chalcopyrite CuInSe2 (I-42d), Sb substituting for In, 1 in 8 by DFT-r2SCAN → substitution energy 2.1 eV
Cd₂SeTe (Pmc2₁, #26), Sb replacing Se (Sb(Se)), 1 out of 8 by DFT (LDA) (remark: doubtful: it includes the strain energy of another functional's geometry) → substitution energy 2.0 eV
intermetallic Ba₂Zn₄In₃Sn (P-4m2, #115), Li replacing Zn (Li(Zn)) (site 2 of 3), 1 out of 16 by vdW-DF3-opt1 (remark: doubtful: it includes the strain energy of another functional's geometry) → substitution energy -0.2 eV
tantalum iridium silicide TaIrSi (P2₁/m, #11), Bi replacing Si (Bi(Si)) (next to 5 Ir and 4 Ta), 1 out of 12 by OFR2 (remark: doubtful: it includes the strain energy of another functional's geometry) → substitution energy 4.4 eV
Ba2AuTe2F2 (P-4m2), Sb substituting for Te, 1 in 8 by DFT-HSE06 (remark: doubtful: it includes the strain energy of another functional's geometry) → substitution energy 0.9 eV
Ag₂Cr₂S₆Si (C2/m, #12), P replacing S (P(S)) (3-fold site), 1 out of 18 by PET-OMat-S (machine-learned potential) (remark: not the ground state) → substitution energy 1.5 eV
Ge₃SiSn₂ (Pmm2, #25), Bi replacing Ge (Bi(Ge)) (next to 2 Ge and 2 Si), 1 out of 12 by r2SCAN+SOC (remark: doubtful: it includes the strain energy of another functional's geometry) → substitution energy 1.1 eV
Ge2Sb4S3Te5 (Cm), P substituting for S (site 1 of 3), 1 in 9 by PET-OMAD-S (machine-learned potential) (remark: doubtful: it includes the strain energy of another functional's geometry) → substitution energy 0.7 eV
L12 Ni3Sn (Pm-3m), Re substituting for Sn, 1 in 8 by DFT-PBEsol → substitution energy 0.9 eV
lanthanum manganese oxide LaMn₇O₁₂ (Im-3, #204), Co replacing Mn (Co(Mn)) (4-fold site), 1 out of 14 by DFT-PBEsol → substitution energy 1.5 eV
stannite CdCu₂SiTe₄, Mn replacing Cu (Mn(Cu)), 1 out of 8 by TM (remark: doubtful: it includes the strain energy of another functional's geometry) → substitution energy 0.8 eV
intermetallic CaCu₂Zn₉ (P6/mmm, #191), Al replacing Zn (Al(Zn)) (8-fold site), 1 out of 27 by r2SCAN+D3(BJ) → substitution energy -0.2 eV